{"compound": "F solute at the Σ19(116)[1-10] symmetric tilt GB in bcc Mo", "system": "interstitially segregated, 3.27 solute atoms per square nanometre", "method": "r2SCAN meta-GGA", "remark": "the solute changed the boundary's structure", "nearest-neighbor F-Mo distance (shortest) [Å]": 2.15, "net atomic charge of the F solute from Bader analysis [e]": -0.81, "segregation-induced normal expansion of the grain boundary, relative to the undecorated boundary [Å]": 0.28}
{"compound": "α-quartz silicon dioxide", "space_group": "P3_221", "system": "phosphorus atom occupying a silicon lattice site complexed with a carbon atom occupying an oxygen lattice site, q = +1, point group C1", "method": "RPBE at r2SCAN's lattice", "interatomic distance d_P–O from the defect P, averaged over 3 adjacent O atoms [Å]": 1.558, "carbon–phosphorus bond distance in the defect center [Å]": 1.716}
{"compound": "a-Ga-Zn-O (cation ratio Ga:Zn = 1:5)", "system": "O atom (bonded to 2 Ga and 1 Zn at 1.80 to 1.96 Å), quenched sample no. 1, free of defects", "method": "r2SCAN meta-GGA", "remark": "such values missed their lab check; a learned potential made the glass", "NQCC C_Q for ¹⁷O [MHz]": 5.37, "electric field gradient asymmetry parameter": 0.60}
{"compound": "clean GaN(0001) with a 2×2 Ga-adatom reconstruction", "system": "reaction PH3(g) → PH2* + H* (dissociative adsorption; PH2 goes to the Ga rest atom and H to the Ga adatom) at an adatom and the nearest rest atom (bare Ga and bare Ga), cell cross-section 1.05 nm² parallel to the surface", "method": "HSE06-D3(BJ)//r2SCAN+rVV10", "remark": "r2SCAN+rVV10 missed its lab check on barriers", "Ea (relative to the adsorbed state) [eV]": 0.76, "ETS relative to separated reactants [eV]": -0.68, "reverse barrier [eV]": 1.15}
{"compound": "amorphous TiO2 with 4.1 OH/nm²", "system": "tricarbonyl(trimethylenemethane)ruthenium adsorbed on a full inhibitor layer of butylphosphonic acid (bound by BuPO3H2 + OH* → PC4H10O3* + H2O; 3.4 per nm²), in-plane cell area 1.46 nm², pressure of the gas 10 Pa", "method": "transition-state theory on HSE06-D3(BJ)//r2SCAN+rVV10", "remark": "not checked against measurements; one patch of a glass that a learned potential made; with estimated vibrations", "log10 θ_mol,eq (fractional, non-reactive) at 250 °C": -7.2}
{"compound": "clean (001)-oriented C54 TiSi2 surface", "system": "F atom (bonded to B) of intact adsorbed BF3, adsorbed at a surface density of 0.64 × 10¹⁴ per cm²", "method": "r2SCAN ΔSCF on r2SCAN+rVV10 geometries", "remark": "its lab check passed, but had no case like this; the thin slab distorts; the surface is metastable, as it has a lower form", "F 1s core-level binding energy relative to EF (calibrated against one experimental peak) [eV]": 686.17}
{"compound": "nickel monoaluminide", "space_group": "Pm-3m", "system": "molybdenum diffusion by exchange with a vacancy, occupying the Al lattice site, associated with a missing Al atom", "method": "PBEsol on r2SCAN geometries", "remark": "not checked against measurements; activation energies built on it missed their lab check", "activation energy for migration in three dimensions [eV]": 2.31, "maximum saddle-point energy of the dopant-moving jumps, with the lowest dopant–vacancy pair as zero [eV]": 2.31}
{"compound": "chlorinated (-111) facet of m-HfO2 carrying 9.2 Cl per square nanometre", "system": "reaction Hf* + 4 Cl* + 2 THF(g) → Hf vacancy + HfCl4(THF)2(g) at a top Hf atom (originally bonded to 4 O and 3 Cl), simulation cell with a 1.31 nm² cross-section parallel to the surface", "method": "RPBE//r2SCAN+rVV10", "remark": "not checked against measurements; includes the strain of a crowded layer; may include a rearrangement of the surface", "overall reaction energy per removed atom [eV]": -2.92}
{"compound": "cuprostibite (dicopper antimonide)", "system": "r²SCAN geometry", "method": "r2SCAN + Boltzmann transport with a constant mean free path", "remark": "this method missed its lab check", "low-field Hall coefficient R0 for H ∥ a at T = 295 K [×10⁻¹⁰ m³/C]": 1.05, "low-field ordinary Hall coefficient RH at 295 K for B ∥ c [×10⁻¹⁰ m³/C]": 1.57, "direction-averaged initial slope dρ_H/dB of the ordinary Hall resistivity at 295 K (negative if electron-like) [×10⁻¹⁰ m³/C]": 1.22}
{"compound": "InGaZnO4 in the amorphous phase", "system": "O atom (bonded to 2 In and 2 Ga; 3.98 Å from the defect) at interstitial H (charge -1; as H on metal; nearest metals Ga at 1.8 Å, In at 2.0 Å, Ga at 2.9 Å, In at 2.9 Å and In at 3.0 Å)", "method": "HSE06 on r2SCAN geometries", "remark": "such values missed their lab check; a learned potential made the glass; usually not the lowest form at this charge; the sign means little, as η is near 1", "NQCC C_Q for ¹⁷O [MHz]": 2.78}
{"compound": "a-Ga-Zn-O (cation ratio Ga:Zn = 1:2)", "system": "Zn atom (neighbours O at 1.93, 1.95, 1.98 and 2.16 Å; H at 1.85 Å; nearest metal Zn at 2.77 Å; 1.85 Å from the defect) at interstitial H (charge 0; as H on metal; nearest metals Zn at 1.9 Å, Zn at 1.9 Å, Zn at 2.8 Å, Ga at 2.9 Å and Ga at 3.4 Å)", "method": "HSE06 on r2SCAN geometries", "remark": "a learned potential made the glass; the structure isn't a minimum in HSE06; this form is never the stable one in HSE06", "Ns↑ − Ns↓ in the atom's PAW sphere [electrons]": -0.011, "atomic p spin population (PAW sphere) [electrons]": 0.006, "net spin of d character in the atom's projector augmented-wave sphere [electrons]": 0.048}
{"compound": "the gas-phase ligand exchange Ir(MeCp)(chd) + Al(CH3)3 → Ir(CH3)(chd) + Al(MeCp)(CH3)2", "system": "chd: 1,3-cyclohexadiene", "method": "r2SCAN-D4//ωB97X-D3(BJ)", "remark": "not checked against measurements", "heat of reaction ΔH at 298 K [kJ/mol]": 161.6}
{"compound": "alpha-aluminium oxide", "space_group": "R-3c", "system": "bromine atom occupying an oxygen lattice site, spin magnetic moments of 0 and 1 μB in charge states +5 and +4, respectively", "method": "r2SCAN meta-GGA", "remark": "it has rearranged away from the named sites; one charge is never the lowest (negative U); an unsure charge correction; such values missed their lab check", "emission FWHM at 0 K for electron capture in charge state +5 [eV]": 0.70}
{"compound": "Mo-segregated Ru(0001)/3C-SiC(111) coincidence interface, Si-terminated", "system": "one impurity atom per 0.76 nm², near-coincidence match of 4:3 surface cells, in-plane rotation 30°, misfit accommodated by straining SiC 1.4% and 1.4%", "method": "RPBE", "remark": "the same calculation in r2SCAN missed its lab check; an idealized interface, with no sites tried inside the SiC", "Rice-Wang ΔW_sep per solute, solute retained on the cleaved Ru surface (< 0 embrittling) [eV]": 0.07}
{"compound": "single Ga atom on a freestanding h-BN monolayer with a tetravacancy made by removing one boron atom and its three nearest neighbours", "system": "adsorption site, 68-atom periodic sheet", "method": "HSE06+rVV10 on r2SCAN+rVV10 geometries", "absolute HOMO level on the vacuum scale, atom side [eV]": -3.74, "absolute LUMO level on the vacuum scale, atom side [eV]": -2.57}
{"compound": "In-Ga-Zn oxide (amorphous, 4:1:1 metal atomic ratio)", "system": "O atom (of a hydroxyl; neighbours Ga at 1.90 Å (which has 4 O), Zn at 2.10 Å (5 O); H at 0.977 Å; 0.98 Å from the defect) at interstitial H (charge -1; as a hydroxyl; nearest metals Ga at 2.3 Å, In at 2.4 Å, In at 2.6 Å, Zn at 2.7 Å and In at 2.7 Å)", "method": "HSE06 on r2SCAN geometries", "remark": "such values missed their lab check; a learned potential made the glass; metals trap two of the electrons, and in HSE06 such forms are almost never as stable as charge +1", "NQCC C_Q for ¹⁷O [MHz]": -5.96, "electric field gradient asymmetry parameter": 0.58}
{"compound": "regular network O atom close to the interface of amorphous Al2O3 on amorphous InGaZn4O7", "system": "2.1 Å into the amorphous Al2O3 from interface 2, total charge +1, reaction: O-H → H on another O, sought towards the channel's middle", "method": "HISS + transition-state theory with a kT/h prefactor", "remark": "one path at one site in one model; the products have a lower arrangement; not checked against measurements", "log10 of the ZPE-corrected reverse rate constant in s⁻¹ at 125 °C": 4.3, "log10 of the ZPE-corrected reverse rate constant in s⁻¹ at 400 °C": 8.0}
{"compound": "gas-phase reaction MoO2Br2 + cyclo[OSiH2OSiH2] → MoO2(OSiH2OSiH2Br)Br", "system": "second reactant: a molecular model of a siloxane ring of two Si; surface modeled: silica", "method": "ωB97M-V//ωB97X-D3(BJ)", "remark": "not checked against measurements", "heat of reaction ΔH at 298 K [kJ/mol]": -115.8, "ΔGr at 1 bar and 100 °C [kJ/mol]": -58.7, "ΔGr at 1 bar and 200 °C [kJ/mol]": -41.9, "ΔGr at 1 bar and 300 °C [kJ/mol]": -25.1, "ΔGr at 1 bar and 400 °C [kJ/mol]": -8.3}
{"compound": "trisilylamine adsorbed on Si(100)-(2×1), with one NH2 and one H on each dimer, and every NH2 on the same side of the row", "system": "coverage 0.85 per nm², intact", "method": "r2SCAN+rVV10", "Bader charge on the adsorbate (net, positive for electron loss) [e]": -0.03, "ΔE_vac on adsorption [eV]": 0.14}
{"compound": "bcc Mo(110) / 1 atomic plane of hcp Ru(0001) / bcc Mo(110) junction", "system": "stacking sequence from the bottom, 14:15:14 surface-cell match, coherency strain at most 1.8%, relative azimuthal rotation of close-packed rows between neighbours 11° then 11°", "method": "LAK + Landauer transport", "remark": "the same calculation in r2SCAN missed its lab check on sharp joins of pure metals; an idealized interface; a layer is distorted or partly rebuilt", "RA product [fΩ m²]": 0.819, "mean electron reflection probability [%]": 48.0, "Landauer G/A [×10¹⁵ S/m²]": 0.5868}
{"compound": "[Ta(O2)3(H2O)2]⁻(aq)", "system": "distorted dodecahedral, singlet, ligand bound by 6 O; ligand, in any protonation state: peroxide", "method": "B3LYP-D4/C-PCM with no outer waters", "shortest Ta–O(ligand) bond length [Å]": 1.993, "longest bond length from Ta to the ligand's O [Å]": 2.013, "shortest Ta–OH2 bond length [Å]": 2.243, "longest Ta–OH2 bond length [Å]": 2.334}
{"compound": "clean Si(001)-2×1 with one Ga atom at the nearest top-layer site of the same type, not bonded to the site", "system": "reaction AsH3(g) → AsH2* + H* (dissociative adsorption) at the two atoms of one dimer (bare Si and bare Si), cell cross-section 2.36 nm² parallel to the surface", "method": "transition-state theory on rev-vdW-DF2//r2SCAN+rVV10", "remark": "r2SCAN+rVV10 missed its lab check on barriers", "log10 of the rate constant in s⁻¹ from the adsorbed state at 800 °C": 10.5, "log10 of the rate constant in s⁻¹ from the adsorbed state at 1000 °C": 10.9}
{"compound": "Ru(CH3C(CH)C(CH2)CH3)(CO)3 adsorbed on Ru(10-15)", "method": "r2SCAN+rVV10//rev-vdW-DF2", "remark": "the same calculation in rev-vdW-DF2 missed its lab check", "formation energy (reference phases: Ru(s), CH4(g), H2O(g), H2(g)) [eV]": 7.10}
{"compound": "gas-phase dissociation Hf(NH2)(NMe2)3 → Hf(NH2)(NMe2)2 + NMe2", "method": "B2GP-PLYP-D3(BJ)//ωB97X-D3(BJ)", "remark": "not checked against measurements", "bond strength (BDE, 0 K) [eV]": 4.15}